Computed values

compound & symmetry & functional & result \\
\hline
LiHfAu & #129 & r2SCAN & Bader partial charge averaged over Li sites 0.85 e; Bader partial charge averaged over Au sites -1.72 e \\
Rb$_{2}$YCl$_{5}$ & #62 & r2SCAN+rVV10 & Bader partial charge averaged over Rb sites 0.86 e; Bader partial charge averaged over Y sites 2.19 e; Bader partial charge averaged over Cl sites -0.78 e \\
CsCe(CO$_{3}$)$_{2}$ & #15 & r2SCAN+U & Bader partial charge averaged over Cs sites 0.90 e; Bader partial charge averaged over Ce sites 2.30 e; Bader partial charge averaged over C sites 2.35 e; Bader partial charge averaged over O sites -1.32 e \\
Dy$_{4}$Po$_{3}$S$_{4}$ & #12 & r2SCAN+rVV10 & Bader partial charge averaged over Dy sites 1.88 e; Bader partial charge averaged over Po sites -0.77 e; Bader partial charge averaged over S sites -1.31 e \\
Pd$_{2}$AuAs & #63 & r2SCAN & Bader partial charge averaged over Pd sites -0.02 e; Bader partial charge averaged over Au sites -0.17 e; Bader partial charge averaged over As sites 0.20 e \\
NaGaF$_{4}$ & #60 & r2SCAN & Bader partial charge averaged over Na sites 0.91 e; Bader partial charge averaged over Ga sites 2.21 e; Bader partial charge averaged over F sites -0.78 e \\
Mg2HfPd3 & P4/mmm & r2SCAN & Bader partial charge averaged over Mg sites 1.58 e; Bader partial charge averaged over Hf sites 1.71 e; Bader partial charge averaged over Pd sites -1.62 e \\
Hg3OsF6 & C2/m & r2SCAN+rVV10 & Bader partial charge averaged over Hg sites 0.32 e; Bader partial charge averaged over Os sites 2.74 e; Bader partial charge averaged over F sites -0.62 e \\
Ti$_{4}$SnSbN$_{2}$ & #187 & r2SCAN & Bader partial charge averaged over Ti sites 1.44 e; Bader partial charge averaged over Sn sites -0.91 e; Bader partial charge averaged over Sb sites -0.95 e; Bader partial charge averaged over N sites -1.95 e \\
PtAg$_{4}$Au$_{7}$ & #2 & r2SCAN & Bader partial charge averaged over Pt sites -0.23 e; Bader partial charge averaged over Ag sites 0.25 e; Bader partial charge averaged over Au sites -0.11 e \\
Ag$_{3}$RhF$_{6}$ & #69 & r2SCAN & Bader partial charge averaged over Ag sites 0.80 e; Bader partial charge averaged over Rh sites 1.65 e; Bader partial charge averaged over F sites -0.67 e \\
NiRh3B3 & R-3 & r2SCAN & Bader partial charge averaged over Ni sites 0.21 e; Bader partial charge averaged over Rh sites -0.13 e; Bader partial charge averaged over B sites 0.06 e \\
Ce$_{2}$Ni$_{2}$Zn & #71 & r2SCAN & Bader partial charge averaged over Ce sites 1.09 e; Bader partial charge averaged over Ni sites -0.84 e; Bader partial charge averaged over Zn sites -0.51 e \\
ZrRhGe & #189 & r2SCAN & Bader partial charge averaged over Zr sites 1.69 e; Bader partial charge averaged over Rh sites -1.32 e; Bader partial charge averaged over Ge sites -0.38 e \\
ZrTe$_{3}$ & #63 & r2SCAN+rVV10 & Bader partial charge averaged over Zr sites 1.71 e; Bader partial charge averaged over Te sites -0.57 e \\
LiBr·H$_{2}$O & #63 & r2SCAN & Bader partial charge averaged over Li sites 0.91 e; Bader partial charge averaged over O sites -1.30 e; Bader partial charge averaged over H sites 0.60 e; Bader partial charge averaged over Br sites -0.83 e \\